According to rev-vdW-DF2, the reaction CH3CCHC(CH2)O* → CH3CCHCCH2* + O* on Co/Si-terminated CoSi(100) (remark: this method missed its lab check) has an activation energy from the adsorbed reactant of 0.87 eV.

At the rev-vdW-DF2 level, the dissociation of adsorbed RhF4 into adsorbed RhF3 and F on Rh(111) (remark: this method missed its lab check) shows an activation energy from the adsorbed reactant of 0.63 eV.

At the optB88-vdW//rev-vdW-DF2 level, the reaction Mo(CH3C(CH2)(CH3)N)((CH3)3CN)* → Mo((CH3)3CN)* + CH3C(CH2)(CH3)N* on Si-terminated Mo3Si(110) (remark: the same calculation in rev-vdW-DF2 missed its lab check) shows an activation energy from the adsorbed reactant of 0.92 eV.

According to rev-vdW-DF2, the surface reaction RuH(PF2)_ads → RuH_ads + PF2_ads over Ru(0001) (remark: this method missed its lab check) has an activation energy from the adsorbed reactant of 0.43 eV.

According to r²SCAN+rVV10//rev-vdW-DF2, the reaction Ir(CH2CHCH2)(CO)* → Ir(CO)* + CH2CHCH2* on Ir(111) (remark: the same calculation in rev-vdW-DF2 missed its lab check) has an activation energy from the adsorbed reactant of 0.61 eV.

According to RPBE//rev-vdW-DF2, CHOH(ads) → HCO(ads) + H(ads) on Si-terminated PtSi(011) (axes b < a < c) has an activation energy from the adsorbed reactant of 0.41 eV.

At the RPBE//rev-vdW-DF2 level, the reaction CH3N* → CH2N* + H* on Si-terminated NiSi2(111) shows an activation energy from the adsorbed reactant of 0.49 eV.

According to rev-vdW-DF2, Ti(CH3)Cl(ads) → TiCl(ads) + CH3(ads) on C54-phase TiSi2(111) with Si termination (remark: this method missed its lab check) has an activation energy from the adsorbed reactant of 0.08 eV.

According to rev-vdW-DF2, the dissociation of adsorbed CH2NH into adsorbed CHNH and H on Mo(111) (remark: this method missed its lab check) has an activation energy from the adsorbed reactant of 0.56 eV and a saddle-point energy with respect to the gaseous reactant of -1.82 eV.

According to RPBE//rev-vdW-DF2, surface decomposition of SiBrN(CH3)2* to SiN(CH3)2* + Br* on the Si termination of NbSi2(10-12) has an activation energy from the adsorbed reactant of 0.47 eV.

At the RPBE//rev-vdW-DF2 level, H loss from AlH(N(CH3)3)* to form Al(N(CH3)3)* + H* on RhAl(110) (Al/Rh-terminated) shows an activation energy from the adsorbed reactant of 0.03 eV.

At the rev-vdW-DF2 level, surface decomposition of TiI2* to TiI* + I* on the Al termination of Al3Ti(110) (remark: this method missed its lab check; the program warned about an electronic state) shows an activation energy from the adsorbed reactant of 0.68 eV.

According to rev-vdW-DF2, the reaction BH* → B* + H* on Ni(111) (remark: this method missed its lab check) has an activation energy from the adsorbed reactant of 0.80 eV.

At the rev-vdW-DF2 level, CH3C* → CH3* + C* on W(110) (remark: this method missed its lab check) shows an activation energy from the adsorbed reactant of 1.72 eV.

At the RPBE//rev-vdW-DF2 level, the reaction PH* → H* + P* on Al-terminated θ-CuAl2(001) shows an activation energy from the adsorbed reactant of 0.34 eV.

At the r²SCAN+rVV10//rev-vdW-DF2 level, bond scission in Si2H6* yielding SiH3SiH2* + H* on hexagonal MoSi2(10-11) terminated by Si atoms (remark: the same calculation in rev-vdW-DF2 missed its lab check; the saddle is mainly another motion than the bond's breaking) shows an activation energy from the adsorbed reactant of 0.23 eV and a saddle-point energy with respect to the gaseous reactant of -0.13 eV.

At the RPBE//rev-vdW-DF2 level, the elementary step CH3NH* → CH3* + NH* on the Mo/N termination of β-Mo2N(001) shows an activation energy from the adsorbed reactant of 1.64 eV.

At the RPBE//rev-vdW-DF2 level, CHCCH* → CHC* + CH* on Ni/Si-terminated NiSi(111) with 10.4 Si/nm² preadsorbed (slab cell with a surface area of 1.16 nm²) (remark: the surface itself rearranges) shows an activation energy from the adsorbed reactant of 2.13 eV, a reverse reaction barrier with respect to separately adsorbed products of 2.22 eV and a ΔΔE_TS (covered − clean, each vs. gas phase) of 0.32 eV.